DFT-PBEsol run on EuOBr(101) slab in No. 129, 10.6 Å thick film finished: mean nearest-neighbor separation = 2.469 Å, separation of the film's two opposite outermost atomic planes = 9.392 Å, shortest interatomic contact = 2.109 Å
DFT-PBEsol run on Cr4GeC2As(11-20) slab in No. 187, 4.4 Å thick film finished: mean nearest-neighbor separation = 2.038 Å, separation of the film's two opposite outermost atomic planes = 3.691 Å, shortest interatomic contact = 1.867 Å
DFT (r2SCAN) run on hexagonal ZrO(10-11) slab, 7.8 Å thick film finished: mean nearest-neighbor separation = 2.121 Å, separation of the film's two opposite outermost atomic planes = 6.977 Å, shortest interatomic contact = 2.030 Å
hybrid DFT (HSE06) run on MgHg2SeTe2(010) slab in No. 8, 6.8 Å thick film finished: mean nearest-neighbor separation = 2.656 Å, separation of the film's two opposite outermost atomic planes = 5.040 Å, shortest interatomic contact = 2.515 Å
hybrid DFT (HSE06) run on Cs2CuAuCl2Br4(100) slab in No. 139, 14.9 Å thick film finished: mean nearest-neighbor separation = 2.617 Å, separation of the film's two opposite outermost atomic planes = 15.21 Å, shortest interatomic contact = 2.125 Å
DFT-PBEsol run on Y3Pt2Ni, (110) film, about 12 Å thick ({110} on the underlying cubic axes), with Co for the outermost Pt finished: mean nearest-neighbor separation = 2.786 Å, separation of the outermost nuclei along the surface normal = 9.662 Å, first-neighbor distance from a substitutional site to the film's host atoms = 2.645 Å
DFT (r2SCAN) run on WTi2VC4(11-20) slab in No. 160, 7.5 Å thick film finished: mean nearest-neighbor separation = 2.019 Å, separation of the film's two opposite outermost atomic planes = 6.228 Å, shortest interatomic contact = 1.891 Å
DFT (r2SCAN) run on LaAuN(100) slab in No. 129, 9.1 Å thick film finished: mean nearest-neighbor separation = 2.302 Å, separation of the film's two opposite outermost atomic planes = 7.133 Å, shortest interatomic contact = 2.152 Å